First-principles data

Q: What does transition-state theory on optB88-vdW//r2SCAN+rVV10 give for the reaction [C4H9S]* + Ru(acac)2(CO)2 → [C4H9S]Ru(acac)2(CO)* + CO (Ru(acac)2(CO)2 = bis(acetylacetonato)dicarbonylruthenium) at a full inhibitor layer of butanethiol (bound by BuSH → C4H9S* + ½ H2; 5.7 per nm²) on bare ruthenium(0001) (1.57 nm² surface unit cell, gas-phase pressure of 10 Pa) (remark: not checked against measurements; from a constrained structure, not a true saddle; with estimated vibrations)?
A: The log10 of the forward rate constant from the adsorbed state (s⁻¹) at 250 °C is -64.1.

Q: What does r2SCAN+rVV10 give for the reaction O-H* + Hf(NO3)4 → O-Hf(NO3)3* + HNO3 at a full inhibitor layer of butanethiol (bound by BuSH + OH* → C4H9S* + H2O; 3.3 per nm²), less one molecule per cell, on amorphous HfO2 with 6.7 OH per nm² (1.19 nm² cell) (remark: not checked against measurements; one patch of a glass that a learned potential made)?
A: The reaction energy from the separated reactants to the separated products is -0.46 eV.

Task: estimate the r2SCAN+rVV10 result for tris(tert-butoxy)(hydroxy)silane adsorbed on a full inhibitor layer of (dimethylamino)trimethylsilane (bound by SiMe3(NMe2) + H* → SiC3H9* + C2H7N; 2.8 per nm²), less one molecule per cell, on amorphous SiO2 with 4.1 OH/nm² (slab cell with a surface area of 1.45 nm²) (remark: one patch of a glass that a learned potential made; the slab has a lower form).
Answer: d_min(H_molecule–O_surface) 1.84 Å, height of the precursor Si atom above the topmost heavy atom of the undisturbed layer 1.2 Å and net Bader charge on the adsorbed molecule -0.01 e

Q: What does transition-state theory on optB88-vdW//r2SCAN+rVV10 give for the reaction Mo(CO)6 → Mo(CO)5* + CO* at a full inhibitor layer of butyltrihydroxysilane (bound by Si(nBu)(OH)3 → SiC4H11O3* + ½ H2; 5.6 per nm²), less one molecule per cell, on pristine TiN(100) (1.78 nm² surface unit cell, gas-phase pressure of 10 Pa) (remark: not checked against measurements; a surface atom is drawn up, over an unknown barrier; from a constrained structure, not a true saddle; its electronic state is in doubt; the final products' energy is unknown; with estimated vibrations)?
A: The log10 of the site-normalized net reaction rate in s⁻¹ at 150 °C, with competing channels neglected is -68.9, the log10 of the site-normalized net reaction rate in s⁻¹ at 250 °C, with competing channels neglected is -56.1 and the log10 of the site-normalized net reaction rate in s⁻¹ at 350 °C, with competing channels neglected is -47.4.

Q: What does optB88-vdW//r2SCAN+rVV10 give for the reaction [C4H9S]* + TiI4 → I* + [C4H9S]TiI3 at a full inhibitor layer of butanethiol (bound by BuSH → C4H9S* + ½ H2; 6.1 per nm²), less one molecule per cell, on bare copper(111) (slab cell with a surface area of 1.48 nm²) (remark: not checked against measurements; from a constrained structure, not a true saddle; the top may be a constrained point on the way into the layer)?
A: The ETS relative to the separated reactants is 0.96 eV.

Q: What does rev-vdW-DF2//r2SCAN+rVV10 give for MoF6 adsorbed on a full inhibitor layer of butanal (bound by butanal → C4H7O* + ½ H2; 4.0 per nm²), less one molecule per cell, on bare tungsten(110) (slab cell with a surface area of 1.48 nm²) (remark: not checked against measurements)?
A: The molecular ΔE_ads (negative for binding) is -2.55 eV.

Q: What does transition-state theory on rev-vdW-DF2//r2SCAN+rVV10 give for the reaction C2H3O* → CH3* + CO* at a full inhibitor layer of acetic acid (bound by AcOH → C2H3O* + O* + ½ H2; 3.9 per nm²) on bare molybdenum(110) (slab cell with a surface area of 1.54 nm²) (remark: r2SCAN+rVV10 missed its lab check on layers' densities and losses; faster ways of decomposing weren't searched; the product can fall back, so it assumes a further step that takes 1 s; the products may lie far above their lowest places; with estimated vibrations)?
A: The log10 of the site-normalized net reaction rate in s⁻¹ at 150 °C, with competing channels neglected is -11.8.

Q: What does transition-state theory on HSE06-D3(BJ)//r2SCAN+rVV10 give for the reaction Si-H* + Ru(EtCp)2 → Si-Ru(EtCp)* + EtCpH (Ru(EtCp)2 = bis(ethylcyclopentadienyl)ruthenium) on β-Si3N4(0001) with 6.0 Si-H and 6.0 NH per nm² (1.50 nm² cell, gas at 10 Pa) (remark: r2SCAN+rVV10 missed its lab check on sticking probabilities)?
A: The Arrhenius activation energy at 250 °C, relative to the adsorbed state is 2.81 eV, the log10 of the forward rate constant from the adsorbed state (s⁻¹) at 250 °C is -14.5, the log10 of the backward rate constant (s⁻¹) at 250 °C is 7.4 and the log10 of the reaction probability per impingement at T = 250 °C is -23.9.